crystal; system; method; remark; result
amorphous SiO2 with 4.1 OH per nm²; "reaction [C7H5O2]* + Ru(tmm)(CO)3 → [C7H5O2]Ru(tmm)(CO)2* + CO (Ru(tmm)(CO)3 = tricarbonyl(trimethylenemethane)ruthenium) at a full inhibitor layer of benzoic acid (bound by PhCOOH + OH* → C7H5O2* + H2O; 3.4 per nm²), 1.45 nm² cell"; r2SCAN+rVV10; "not checked against measurements; one patch of a glass that a learned potential made; the slab has a lower form"; "energy of the transition state with respect to the separated reactants 1.39 eV; transition-state energy relative to the adsorbed state 1.99 eV; ΔE, separated reactants → adsorbed products 1.00 eV; E(separated products) − E(separated reactants) 1.15 eV"
pristine TiN(100); "reaction [C4H10N]* + MoO2Cl2 → Cl* + [C4H10N]MoO2Cl* at a full inhibitor layer of butylamine (bound by BuNH2 → C4H10N* + ½ H2; 5.6 per nm²), less one molecule per cell,, 1.78 nm² cell, gas at 10 Pa"; transition-state theory on rev-vdW-DF2//r2SCAN+rVV10; "not checked against measurements; from a constrained structure, not a true saddle; no saddle was found; with estimated vibrations"; log10 of the forward rate per site in s⁻¹ at 400 °C, ignoring the reverse reaction 4.2
clean Cu(110); "tricarbonyl(trimethylenemethane)ruthenium adsorbed on a full inhibitor layer of aniline (bound by aniline → C6H6N* + ½ H2; 3.7 per nm²), 1.08 nm² cell"; transition-state theory on rev-vdW-DF2//r2SCAN+rVV10; "not checked against measurements; with estimated vibrations"; log10 of the rate coefficient for molecular desorption in s⁻¹ at 150 °C 12.7
Si0.5Ge0.5(100), with OH on each dimer's Si and H on its Ge, on alternate sides of the row versus amorphous SiO2 with 4.1 OH per nm²; initial uptake of MoOCl4 with no inhibitor, precursor at 10 Pa; transition-state theory on r2SCAN+rVV10 (no better than guessing on published processes); "this method missed its lab check on sticking probabilities; first steps on ideal surfaces, not a film's selectivity; one patch of a glass that a learned potential made; the slab has a lower form; this approach missed its lab check on selectivity"; "base-10 logarithm of the ratio of the uptake rate on hydroxylated SiGe to that on SiO2 at 250 °C 1.2; base-10 logarithm of the ratio of the uptake rate on hydroxylated SiGe to that on SiO2 at 400 °C 1.8; base-10 logarithm of the ratio of the uptake rate on hydroxylated SiGe to that on SiO2 at 550 °C 2.2"
OH-terminated amorphous Al2O3 (7.2 OH nm⁻²); "reaction [C6H6N]* + InMe3 → Me* + [C6H6N]InMe2 (InMe3 = trimethylindium) at a full inhibitor layer of aniline (bound by aniline + OH* → C6H6N* + H2O; 4.5 per nm²), 1.11 nm² cell"; r2SCAN+rVV10; "one patch of a glass that a learned potential made; the slab has a lower form"; "reacting In-N distance at the transition state 2.57 Å; reacting C-Al distance at the transition state 2.25 Å; reacting In-C distance at the transition state 2.50 Å"
Si0.5Ge0.5(100) with OH on the Si end and H on the Ge end of each dimer, placed on alternate sides of the row; reaction O-H* + MoF6 → O-MoF5* + HF, 1.22 nm² cell; HSE06-D3(BJ)//r2SCAN+rVV10; "r2SCAN+rVV10 missed its lab check on barriers; an electron probably moves on adsorption; its electronic state is in doubt; one random arrangement of the alloy"; transition-state energy relative to the adsorbed state 0.69 eV
clean Mo(110); "Mo(CO)6 adsorbed on a full inhibitor layer of octylphosphonic acid (bound by OctPO3H2 → PC8H18O3* + ½ H2; 5.9 per nm²), 1.54 nm² cell"; r2SCAN+rVV10; not checked against measurements; energy change on adsorption of the intact molecule (negative if bound) -0.38 eV
amorphous RuO2 film on Ru(0001) bearing 3.8 OH/nm² (model of the native oxide on Ru); tetrakis(ethylmethylamido)hafnium adsorbed, 1.57 nm² cell; transition-state theory on optB88-vdW//r2SCAN+rVV10; "not checked against measurements; a lower, reacted state exists; includes a change of the surface's moments; includes a rearrangement of the surface; its electronic state is in doubt; one patch of a glass that a learned potential made"; "Arrhenius desorption activation energy of the intact molecule at 250 °C 2.43 eV; log10 of the rate coefficient for molecular desorption in s⁻¹ at 150 °C -6.7; log10 of the rate coefficient for molecular desorption in s⁻¹ at 250 °C -1.1; log10 of the rate coefficient for molecular desorption in s⁻¹ at 350 °C 2.6; log10 of the rate coefficient for molecular desorption in s⁻¹ at 450 °C 5.3"
clean W(110); "H2O adsorbed on a full inhibitor layer of octylphosphonic acid (bound by OctPO3H2 → PC8H18O3* + ½ H2; 5.4 per nm²), 1.48 nm² cell"; rev-vdW-DF2//r2SCAN+rVV10; r2SCAN+rVV10 missed its lab check on layers' densities and losses; energy change on adsorption of the intact molecule (negative if bound) -0.44 eV
Si(100)-2×1 fully covered by H–Si–Si–NH2 dimers with the same orientation along the row; reaction Si-H* + Ru(dmbd)(CO)3 → Si-Ru(CO)3(dmbd·H)* (Ru(dmbd)(CO)3 = tricarbonyl(2,3-dimethylbutadiene)ruthenium), 1.18 nm² cell, gas at 10 Pa; transition-state theory on rev-vdW-DF2//r2SCAN+rVV10; "this method missed its lab check on sticking probabilities; the product can fall back, so it assumes a further step that takes 1 s; the saddle may be that of another motion; with estimated vibrations"; "log10 of the net rate per site in s⁻¹ at 150 °C, for this reaction in the absence of competing ones -15.2; log10 of the net rate per site in s⁻¹ at 250 °C, for this reaction in the absence of competing ones -14.9; log10 of the net rate per site in s⁻¹ at 350 °C, for this reaction in the absence of competing ones -14.9; log10 of the net rate per site in s⁻¹ at 450 °C, for this reaction in the absence of competing ones -14.8"
amorphous Si3N4 surface with 4.3 NH2 nm⁻² and 4.3 NH nm⁻²; reaction N-H* + Ru(dmpd)2 → N-Ru(dmpd)* + Hdmpd (Ru(dmpd)2 = bis(2,4-dimethylpentadienyl)ruthenium), 1.16 nm² cell; HSE06-D3(BJ)//r2SCAN+rVV10; "not checked against measurements; its edge-sharing tetrahedra may be unusually reactive; one patch of a glass that a learned potential made; the slab has a lower form"; reaction energy between isolated reactants and isolated products, surface annealed 0.46 eV
wurtzite CoO(0001) with 5.7 bridging OH per nm² (a model of cobalt's native oxide), carrying the product of MoOF4 → MoOF3* + F*; reaction MoOF3* + H2 → MoHOF2* + HF, 1.40 nm² cell; rev-vdW-DF2//r2SCAN+rVV10; "not checked against measurements; a lower path may exist; a spin crossing wasn't calculated; the precursor's own reaction is doubtful; the products lie above the transition state; the saddle covers only part of the step; this method nearly closes the oxide's gap"; "transition-state energy relative to the adsorbed state 1.06 eV; energy of the transition state with respect to the separated reactants 0.97 eV"